Relaxed structures from a DFT study of the etch step (*Ge)2(*GeBr)GeBr + NH3(g) → (*Ge)2(*GeBr)Ge(NH2) + HBr(g) (NH3 replacing Br) on Ge(100)-(2×1), with one Br on each dimer atom

They can include metastable forms, forms that only their symmetry keeps from distorting, and reference structures, such as a clean host or a free molecule. Many lattices were held, and may come from another functional. Learned potentials proposed many of the starting structures, and made any amorphous part.

A slab (8 Br, 56 Ge, 19 H and 1 N atoms), relaxed in r2SCAN+rVV10 with the first 32 atoms held:
84
Lattice="11.3135 0 0 0 11.3135 0 0 0 27.5" pbc="T T F"
H 3.677 0.849 6.007
H 9.331 0.846 6
H 4.808 1.98 6.007
H 10.467 1.982 6
H 0.846 3.674 6
H 6.505 3.677 6.007
H 1.982 4.811 6
H 7.637 4.808 6.007
H 3.674 6.503 6
H 9.334 6.505 6.007
H 4.811 7.639 6
H 10.465 7.637 6.007
H 0.849 9.334 6.007
H 6.503 9.331 6
H 1.98 10.465 6.007
H 7.639 10.467 6
Ge 2.828 0 6.937
Ge 8.485 0 6.937
Ge 0 2.828 6.937
Ge 5.657 2.828 6.937
Ge 2.828 5.657 6.937
Ge 8.485 5.657 6.937
Ge 0 8.485 6.937
Ge 5.657 8.485 6.937
Ge 1.414 1.414 8.352
Ge 7.071 1.414 8.352
Ge 4.243 4.243 8.352
Ge 9.899 4.243 8.352
Ge 1.414 7.071 8.352
Ge 7.071 7.071 8.352
Ge 4.243 9.899 8.352
Ge 9.899 9.899 8.352
Ge 11.292 0.021 9.761
Ge 2.809 2.849 9.759
Ge 8.51 2.805 9.764
Ge 0.017 5.637 9.767
Ge 5.638 5.676 9.759
Ge 2.844 8.47 9.768
Ge 8.467 8.502 9.763
Ge 5.681 11.291 9.765
Ge 4.243 1.417 11.096
Ge 7.075 4.243 11.095
Ge 9.893 7.071 11.111
Ge 1.406 9.906 11.109
Ge 4.247 7.072 11.248
Ge 9.904 1.41 11.26
Ge 1.413 4.235 11.251
Ge 7.079 9.895 11.257
Ge 2.824 0.016 12.476
Ge 5.667 2.826 12.471
Ge 8.474 5.653 12.49
Ge 11.302 8.491 12.489
Ge 0.008 2.819 12.723
Ge 2.824 5.66 12.696
Ge 5.655 8.489 12.711
Ge 8.5 11.304 12.722
Ge 7.004 1.459 14.021
Ge 4.306 4.182 14.004
Ge 9.854 4.312 14.028
Ge 7.15 7.035 14.043
Ge 1.358 7.142 14.01
Ge 4.155 9.957 14.001
Ge 1.478 1.341 14.057
Ge 9.978 9.843 14.067
Ge 7.964 3.35 15.245
Ge 5.142 0.489 15.282
Ge 3.385 2.299 15.268
Ge 6.186 5.13 15.255
Ge 10.813 6.184 15.285
Ge 9.023 7.959 15.318
Ge 2.356 8.952 15.318
Ge 0.568 10.754 15.328
N 5.775 5.286 17.179
Br 3.316 8.237 17.305
H 4.903 4.782 17.377
Br 11.283 0.033 17.478
Br 8.401 2.943 17.497
Br 2.964 2.971 17.46
Br 0.071 5.665 17.458
Br 8.259 8.266 17.465
Br 5.691 11.289 17.454
H 6.511 4.782 17.69
H 5.68 6.228 17.724
Br 5.4 7.357 19.387

A slab (8 Br, 56 Ge, 19 H and 1 N atoms), relaxed in r2SCAN+rVV10 with the first 32 atoms held:
84
Lattice="11.3135 0 0 0 11.3135 0 0 0 27.5" pbc="T T F"
H 3.677 0.849 6.007
H 9.331 0.846 6
H 4.808 1.98 6.007
H 10.467 1.982 6
H 0.846 3.674 6
H 6.505 3.677 6.007
H 1.982 4.811 6
H 7.637 4.808 6.007
H 3.674 6.503 6
H 9.334 6.505 6.007
H 4.811 7.639 6
H 10.465 7.637 6.007
H 0.849 9.334 6.007
H 6.503 9.331 6
H 1.98 10.465 6.007
H 7.639 10.467 6
Ge 2.828 0 6.937
Ge 8.485 0 6.937
Ge 0 2.828 6.937
Ge 5.657 2.828 6.937
Ge 2.828 5.657 6.937
Ge 8.485 5.657 6.937
Ge 0 8.485 6.937
Ge 5.657 8.485 6.937
Ge 1.414 1.414 8.352
Ge 7.071 1.414 8.352
Ge 4.243 4.243 8.352
Ge 9.899 4.243 8.352
Ge 1.414 7.071 8.352
Ge 7.071 7.071 8.352
Ge 4.243 9.899 8.352
Ge 9.899 9.899 8.352
Ge 11.292 0.021 9.762
Ge 2.809 2.847 9.766
Ge 8.507 2.806 9.763
Ge 0.02 5.637 9.761
Ge 5.636 5.677 9.761
Ge 2.845 8.468 9.766
Ge 8.465 8.505 9.765
Ge 5.676 11.296 9.761
Ge 4.245 1.415 11.107
Ge 7.07 4.239 11.096
Ge 9.896 7.066 11.103
Ge 1.409 9.903 11.106
Ge 9.902 1.413 11.258
Ge 1.411 4.244 11.253
Ge 4.241 7.073 11.25
Ge 7.069 9.904 11.252
Ge 2.827 0.004 12.487
Ge 5.664 2.828 12.482
Ge 8.486 5.644 12.475
Ge 11.306 8.486 12.481
Ge 8.481 0.006 12.716
Ge 11.312 2.833 12.718
Ge 2.829 5.657 12.706
Ge 5.661 8.486 12.706
Ge 1.479 1.363 14.039
Ge 7.024 1.495 14.04
Ge 4.322 4.196 14.016
Ge 9.823 4.294 14.037
Ge 7.133 6.999 14.006
Ge 1.353 7.135 14.02
Ge 9.96 9.844 14.032
Ge 4.186 9.962 14.026
Ge 5.146 0.522 15.277
Ge 3.374 2.321 15.272
Ge 7.914 3.404 15.298
Ge 6.125 5.204 15.321
Ge 10.794 6.172 15.272
Ge 9.005 7.951 15.262
Ge 2.305 9.009 15.28
Ge 0.524 10.798 15.284
N 5.557 5.79 16.958
Br 0.009 5.62 17.45
Br 11.274 0.041 17.452
Br 2.939 2.933 17.47
Br 8.412 2.882 17.5
H 5.043 5.088 17.484
H 6.301 6.166 17.541
Br 8.384 8.365 17.456
Br 2.775 8.452 17.478
Br 5.664 11.257 17.457
H 5.128 8.353 18.776
Br 5.66 7.891 20.019

A slab (8 Br, 56 Ge, 19 H and 1 N atoms), relaxed in r2SCAN+rVV10 with the first 32 atoms held:
84
Lattice="11.3135 0 0 0 11.3135 0 0 0 27.5" pbc="T T F"
H 3.677 0.849 6.007
H 9.331 0.846 6
H 4.808 1.98 6.007
H 10.467 1.982 6
H 0.846 3.674 6
H 6.505 3.677 6.007
H 1.982 4.811 6
H 7.637 4.808 6.007
H 3.674 6.503 6
H 9.334 6.505 6.007
H 4.811 7.639 6
H 10.465 7.637 6.007
H 0.849 9.334 6.007
H 6.503 9.331 6
H 1.98 10.465 6.007
H 7.639 10.467 6
Ge 2.828 0 6.937
Ge 8.485 0 6.937
Ge 0 2.828 6.937
Ge 5.657 2.828 6.937
Ge 2.828 5.657 6.937
Ge 8.485 5.657 6.937
Ge 0 8.485 6.937
Ge 5.657 8.485 6.937
Ge 1.414 1.414 8.352
Ge 7.071 1.414 8.352
Ge 4.243 4.243 8.352
Ge 9.899 4.243 8.352
Ge 1.414 7.071 8.352
Ge 7.071 7.071 8.352
Ge 4.243 9.899 8.352
Ge 9.899 9.899 8.352
Ge 11.291 0.027 9.761
Ge 8.503 2.813 9.766
Ge 2.801 2.851 9.762
Ge 0.017 5.637 9.764
Ge 5.641 5.677 9.764
Ge 2.853 8.464 9.762
Ge 8.469 8.499 9.766
Ge 5.678 11.288 9.761
Ge 4.239 1.413 11.087
Ge 7.075 4.248 11.113
Ge 9.899 7.066 11.113
Ge 1.419 9.907 11.087
Ge 9.897 1.419 11.257
Ge 1.406 4.245 11.258
Ge 4.248 7.07 11.256
Ge 7.073 9.891 11.255
Ge 2.83 0.002 12.473
Ge 5.646 2.822 12.463
Ge 8.49 5.655 12.512
Ge 0.011 8.497 12.462
Ge 8.48 0.002 12.706
Ge 11.301 2.838 12.729
Ge 2.83 5.655 12.706
Ge 5.667 8.473 12.726
Ge 1.475 1.355 14.019
Ge 7.005 1.488 14.008
Ge 4.316 4.181 14.012
Ge 1.352 7.141 14.006
Ge 9.971 9.842 14.007
Ge 4.185 9.962 14.019
Ge 9.828 4.309 14.081
Ge 7.141 6.997 14.072
Ge 5.131 0.528 15.266
Ge 3.351 2.308 15.266
Ge 7.953 3.324 15.327
Ge 6.161 5.124 15.324
Ge 10.815 6.199 15.301
Ge 9.02 7.995 15.297
Ge 2.309 9.013 15.268
Ge 0.531 10.792 15.273
Br 8.622 2.298 17.297
Br 5.174 5.795 17.311
Br 0.401 5.647 17.37
Br 8.44 8.877 17.367
Br 5.57 0.006 17.472
Br 2.828 2.756 17.47
Br 2.807 8.589 17.481
Br 0.116 11.282 17.49
N 8.357 5.47 17.668
H 9.281 5.203 17.994
H 8.187 6.418 17.992
H 7.693 4.875 18.15

A slab (8 Br, 56 Ge, 19 H and 1 N atoms), relaxed in r2SCAN+rVV10 with the first 32 atoms held:
84
Lattice="11.3135 0 0 0 11.3135 0 0 0 27.5" pbc="T T F"
H 3.677 0.849 6.007
H 9.331 0.846 6
H 4.808 1.98 6.007
H 10.467 1.982 6
H 0.846 3.674 6
H 6.505 3.677 6.007
H 1.982 4.811 6
H 7.637 4.808 6.007
H 3.674 6.503 6
H 9.334 6.505 6.007
H 4.811 7.639 6
H 10.465 7.637 6.007
H 0.849 9.334 6.007
H 6.503 9.331 6
H 1.98 10.465 6.007
H 7.639 10.467 6
Ge 2.828 0 6.937
Ge 8.485 0 6.937
Ge 0 2.828 6.937
Ge 5.657 2.828 6.937
Ge 2.828 5.657 6.937
Ge 8.485 5.657 6.937
Ge 0 8.485 6.937
Ge 5.657 8.485 6.937
Ge 1.414 1.414 8.352
Ge 7.071 1.414 8.352
Ge 4.243 4.243 8.352
Ge 9.899 4.243 8.352
Ge 1.414 7.071 8.352
Ge 7.071 7.071 8.352
Ge 4.243 9.899 8.352
Ge 9.899 9.899 8.352
Ge 11.297 0.017 9.764
Ge 8.508 2.805 9.758
Ge 2.808 2.858 9.769
Ge 0.024 5.639 9.754
Ge 5.632 5.683 9.768
Ge 2.845 8.468 9.773
Ge 8.461 8.504 9.767
Ge 5.672 11.289 9.753
Ge 4.242 1.407 11.092
Ge 7.076 4.24 11.091
Ge 9.909 7.072 11.09
Ge 1.409 9.902 11.121
Ge 9.904 1.415 11.248
Ge 1.435 4.284 11.253
Ge 4.243 7.081 11.269
Ge 7.037 9.881 11.251
Ge 2.844 0 12.495
Ge 5.674 2.809 12.457
Ge 8.51 5.642 12.457
Ge 11.312 8.472 12.495
Ge 0.016 2.859 12.672
Ge 8.459 11.3 12.672
Ge 2.835 5.694 12.758
Ge 5.63 8.484 12.758
Ge 1.472 1.395 13.99
Ge 7.024 1.463 14.01
Ge 4.327 4.155 13.995
Ge 9.855 4.293 14.012
Ge 7.169 6.992 13.997
Ge 9.927 9.846 13.993
Ge 1.362 7.184 14.098
Ge 4.136 9.953 14.099
Ge 7.948 3.37 15.222
Ge 0.43 10.892 15.217
Ge 5.147 0.521 15.28
Ge 3.37 2.307 15.259
Ge 6.128 5.19 15.294
Ge 10.797 6.169 15.279
Ge 9.015 7.95 15.265
Ge 2.193 9.126 15.387
Br 4.333 6.999 16.001
Br 11.02 0.298 17.294
N 6.155 5.13 17.355
Br 5.695 0.011 17.47
Br 8.5 2.822 17.452
Br 2.981 3.01 17.454
Br 0 5.619 17.467
Br 8.311 8.328 17.462
H 6.845 4.464 17.727
H 5.216 4.872 17.665
H 6.354 6.074 17.689
Br 2.28 9.031 17.711

A slab (8 Br, 56 Ge, 19 H and 1 N atoms), relaxed in r2SCAN+rVV10 with the first 32 atoms held:
84
Lattice="11.3135 0 0 0 11.3135 0 0 0 27.5" pbc="T T F"
H 3.677 0.849 6.007
H 9.331 0.846 6
H 4.808 1.98 6.007
H 10.467 1.982 6
H 0.846 3.674 6
H 6.505 3.677 6.007
H 1.982 4.811 6
H 7.637 4.808 6.007
H 3.674 6.503 6
H 9.334 6.505 6.007
H 4.811 7.639 6
H 10.465 7.637 6.007
H 0.849 9.334 6.007
H 6.503 9.331 6
H 1.98 10.465 6.007
H 7.639 10.467 6
Ge 2.828 0 6.937
Ge 8.485 0 6.937
Ge 0 2.828 6.937
Ge 5.657 2.828 6.937
Ge 2.828 5.657 6.937
Ge 8.485 5.657 6.937
Ge 0 8.485 6.937
Ge 5.657 8.485 6.937
Ge 1.414 1.414 8.352
Ge 7.071 1.414 8.352
Ge 4.243 4.243 8.352
Ge 9.899 4.243 8.352
Ge 1.414 7.071 8.352
Ge 7.071 7.071 8.352
Ge 4.243 9.899 8.352
Ge 9.899 9.899 8.352
Ge 11.293 0.021 9.762
Ge 2.81 2.847 9.765
Ge 8.504 2.81 9.764
Ge 0.021 5.636 9.762
Ge 5.637 5.677 9.761
Ge 2.847 8.466 9.764
Ge 8.468 8.503 9.764
Ge 5.678 11.292 9.762
Ge 4.245 1.413 11.103
Ge 7.07 4.244 11.103
Ge 9.901 7.068 11.104
Ge 1.413 9.9 11.103
Ge 9.9 1.414 11.254
Ge 1.415 4.242 11.254
Ge 4.243 7.071 11.253
Ge 7.072 9.898 11.252
Ge 2.828 0 12.48
Ge 5.657 2.829 12.481
Ge 8.485 5.655 12.484
Ge 0 8.484 12.481
Ge 8.485 -0.001 12.71
Ge 0 2.829 12.713
Ge 2.83 5.657 12.712
Ge 5.658 8.484 12.711
Ge 1.477 1.353 14.027
Ge 7.011 1.479 14.025
Ge 4.31 4.183 14.03
Ge 9.837 4.304 14.031
Ge 7.133 7.007 14.03
Ge 1.353 7.133 14.029
Ge 9.962 9.837 14.026
Ge 4.18 9.961 14.025
Ge 5.138 0.52 15.28
Ge 3.355 2.305 15.282
Ge 7.971 3.343 15.295
Ge 6.188 5.128 15.288
Ge 10.792 6.178 15.286
Ge 9.009 7.963 15.284
Ge 2.305 9.009 15.284
Ge 0.521 10.794 15.284
Br 11.287 0.03 17.454
Br 2.834 2.835 17.467
Br 8.427 2.81 17.483
Br 0.007 5.629 17.463
Br 5.642 5.666 17.465
Br 2.838 8.47 17.462
Br 8.475 8.507 17.461
Br 5.68 11.286 17.456
H 5.92 2.327 19.408
N 6.44 2.624 20.229
H 6.354 3.635 20.267
H 5.942 2.261 21.035

A slab (7 Br, 56 Ge, 18 H and 1 N atoms), relaxed in r2SCAN+rVV10 with the first 32 atoms held:
82
Lattice="11.3135 0 0 0 11.3135 0 0 0 27.5" pbc="T T F"
H 3.677 0.849 6.007
H 9.331 0.846 6
H 4.808 1.98 6.007
H 10.467 1.982 6
H 0.846 3.674 6
H 6.505 3.677 6.007
H 1.982 4.811 6
H 7.637 4.808 6.007
H 3.674 6.503 6
H 9.334 6.505 6.007
H 4.811 7.639 6
H 10.465 7.637 6.007
H 0.849 9.334 6.007
H 6.503 9.331 6
H 1.98 10.465 6.007
H 7.639 10.467 6
Ge 2.828 0 6.937
Ge 8.485 0 6.937
Ge 0 2.828 6.937
Ge 5.657 2.828 6.937
Ge 2.828 5.657 6.937
Ge 8.485 5.657 6.937
Ge 0 8.485 6.937
Ge 5.657 8.485 6.937
Ge 1.414 1.414 8.352
Ge 7.071 1.414 8.352
Ge 4.243 4.243 8.352
Ge 9.899 4.243 8.352
Ge 1.414 7.071 8.352
Ge 7.071 7.071 8.352
Ge 4.243 9.899 8.352
Ge 9.899 9.899 8.352
Ge 11.292 0.021 9.764
Ge 2.807 2.849 9.765
Ge 8.508 2.806 9.762
Ge 0.019 5.637 9.762
Ge 5.636 5.678 9.761
Ge 2.844 8.469 9.765
Ge 8.466 8.506 9.764
Ge 5.677 11.295 9.762
Ge 4.246 1.418 11.103
Ge 7.073 4.241 11.094
Ge 9.897 7.069 11.103
Ge 1.41 9.903 11.107
Ge 4.241 7.075 11.249
Ge 9.901 1.413 11.259
Ge 1.407 4.24 11.255
Ge 7.074 9.906 11.254
Ge 2.827 0.009 12.482
Ge 5.667 2.828 12.476
Ge 8.488 5.646 12.474
Ge 11.306 8.488 12.484
Ge 8.482 0.01 12.724
Ge 11.306 2.829 12.725
Ge 2.829 5.652 12.7
Ge 5.663 8.487 12.702
Ge 1.475 1.353 14.042
Ge 7.017 1.501 14.044
Ge 4.324 4.193 14.007
Ge 9.813 4.294 14.044
Ge 7.126 6.992 14.004
Ge 1.346 7.122 14.016
Ge 9.962 9.844 14.042
Ge 4.189 9.968 14.016
Ge 5.137 0.53 15.28
Ge 3.364 2.327 15.261
Ge 7.907 3.406 15.311
Ge 6.115 5.203 15.337
Ge 10.783 6.175 15.279
Ge 8.992 7.953 15.258
Ge 2.325 8.987 15.262
Ge 0.539 10.776 15.297
N 5.678 5.635 17.055
H 4.718 5.433 17.311
H 5.929 6.577 17.333
Br 2.902 2.974 17.441
Br 2.928 8.385 17.419
Br 8.34 8.403 17.44
Br 5.646 0.001 17.469
Br 8.493 2.822 17.469
Br 11.311 5.673 17.47
Br 0.017 11.296 17.484

A slab (7 Br, 56 Ge, 18 H and 1 N atoms), relaxed in r2SCAN+rVV10 with the first 32 atoms held:
82
Lattice="11.3135 0 0 0 11.3135 0 0 0 27.5" pbc="T T F"
H 3.677 0.849 6.007
H 9.331 0.846 6
H 4.808 1.98 6.007
H 10.467 1.982 6
H 0.846 3.674 6
H 6.505 3.677 6.007
H 1.982 4.811 6
H 7.637 4.808 6.007
H 3.674 6.503 6
H 9.334 6.505 6.007
H 4.811 7.639 6
H 10.465 7.637 6.007
H 0.849 9.334 6.007
H 6.503 9.331 6
H 1.98 10.465 6.007
H 7.639 10.467 6
Ge 2.828 0 6.937
Ge 8.485 0 6.937
Ge 0 2.828 6.937
Ge 5.657 2.828 6.937
Ge 2.828 5.657 6.937
Ge 8.485 5.657 6.937
Ge 0 8.485 6.937
Ge 5.657 8.485 6.937
Ge 1.414 1.414 8.352
Ge 7.071 1.414 8.352
Ge 4.243 4.243 8.352
Ge 9.899 4.243 8.352
Ge 1.414 7.071 8.352
Ge 7.071 7.071 8.352
Ge 4.243 9.899 8.352
Ge 9.899 9.899 8.352
Ge 11.292 0.021 9.763
Ge 2.81 2.846 9.764
Ge 8.504 2.808 9.764
Ge 0.023 5.634 9.763
Ge 5.636 5.677 9.761
Ge 2.845 8.467 9.765
Ge 8.468 8.505 9.763
Ge 5.678 11.295 9.763
Ge 4.245 1.417 11.106
Ge 7.07 4.242 11.101
Ge 9.9 7.068 11.1
Ge 1.411 9.902 11.105
Ge 4.243 7.073 11.25
Ge 9.9 1.414 11.257
Ge 1.414 4.238 11.256
Ge 7.076 9.903 11.253
Ge 2.825 0.006 12.481
Ge 5.658 2.834 12.487
Ge 8.483 5.658 12.475
Ge 11.306 8.487 12.482
Ge 8.487 0.005 12.722
Ge 11.311 2.825 12.721
Ge 2.838 5.648 12.706
Ge 5.667 8.484 12.702
Ge 1.478 1.35 14.043
Ge 7.012 1.488 14.038
Ge 4.321 4.192 14.039
Ge 9.827 4.305 14.027
Ge 7.115 6.984 14.019
Ge 1.35 7.122 14.01
Ge 9.963 9.839 14.045
Ge 4.194 9.969 14.011
Ge 5.134 0.529 15.285
Ge 3.353 2.319 15.287
Ge 7.941 3.382 15.29
Ge 10.789 6.18 15.277
Ge 8.989 7.947 15.263
Ge 2.33 8.987 15.255
Ge 0.539 10.774 15.301
Ge 6.154 5.145 15.351
N 5.677 5.409 17.1
H 4.92 6.08 17.207
Br 2.972 8.345 17.395
Br 2.809 2.873 17.459
Br 8.505 2.857 17.474
Br 0.012 5.667 17.464
Br 8.374 8.385 17.458
Br 5.673 11.298 17.462
Br 11.311 11.262 17.491
H 6.458 5.711 17.675

A slab (7 Br, 56 Ge, 18 H and 1 N atoms), relaxed in r2SCAN+rVV10 with the first 32 atoms held:
82
Lattice="11.3135 0 0 0 11.3135 0 0 0 27.5" pbc="T T F"
H 3.677 0.848 6.007
H 9.331 0.846 6
H 4.808 1.98 6.007
H 10.467 1.982 6
H 0.846 3.674 6
H 6.505 3.677 6.007
H 1.982 4.811 6
H 7.637 4.808 6.007
H 3.674 6.503 6
H 9.334 6.505 6.007
H 4.811 7.639 6
H 10.465 7.637 6.007
H 0.848 9.334 6.007
H 6.503 9.331 6
H 1.98 10.465 6.007
H 7.639 10.467 6
Ge 2.828 0 6.937
Ge 8.485 0 6.937
Ge 0 2.828 6.937
Ge 5.657 2.828 6.937
Ge 2.828 5.657 6.937
Ge 8.485 5.657 6.937
Ge 0 8.485 6.937
Ge 5.657 8.485 6.937
Ge 1.414 1.414 8.352
Ge 7.071 1.414 8.352
Ge 4.243 4.243 8.352
Ge 9.899 4.243 8.352
Ge 1.414 7.071 8.352
Ge 7.071 7.071 8.352
Ge 4.243 9.899 8.352
Ge 9.899 9.899 8.352
Ge 11.293 0.019 9.765
Ge 2.808 2.849 9.766
Ge 8.509 2.805 9.763
Ge 0.019 5.637 9.762
Ge 5.637 5.677 9.763
Ge 2.845 8.469 9.767
Ge 8.467 8.504 9.766
Ge 5.675 11.295 9.763
Ge 4.244 1.415 11.108
Ge 7.074 4.24 11.098
Ge 9.9 7.068 11.107
Ge 1.411 9.902 11.114
Ge 9.902 1.412 11.259
Ge 1.408 4.242 11.255
Ge 4.241 7.073 11.252
Ge 7.071 9.903 11.253
Ge 2.829 0.004 12.495
Ge 5.667 2.826 12.481
Ge 8.49 5.646 12.48
Ge 11.31 8.482 12.494
Ge 8.484 0 12.72
Ge 11.31 2.83 12.723
Ge 2.826 5.654 12.707
Ge 5.658 8.488 12.707
Ge 1.473 1.355 14.047
Ge 7.023 1.489 14.042
Ge 4.317 4.187 14.01
Ge 9.82 4.289 14.045
Ge 7.125 6.995 14.008
Ge 1.355 7.128 14.036
Ge 9.959 9.838 14.046
Ge 4.183 9.957 14.036
Ge 5.144 0.521 15.281
Ge 3.37 2.317 15.274
Ge 7.906 3.402 15.3
Ge 6.113 5.2 15.315
Ge 10.789 6.168 15.282
Ge 8.995 7.943 15.272
Ge 2.313 8.999 15.302
Ge 0.528 10.785 15.298
N 5.518 5.8 16.934
Br 11.276 0.029 17.467
Br 2.935 2.942 17.469
Br 8.412 2.888 17.505
H 5.055 5.088 17.492
Br 0.01 5.641 17.466
H 6.228 6.267 17.489
Br 8.37 8.377 17.467
Br 2.839 8.463 17.483
Br 5.675 11.304 17.467
